First-principles data

| formula | space group | case | theory | DOS within ~0.4 eV of EF [states/eV per atom] |
|---|---|---|---|---|
| IrNb3 | Pm-3n, cubic | substitutional gallium on the iridium site (GaIr), on 1 of 8 sublattice sites | HISS | 0.484 |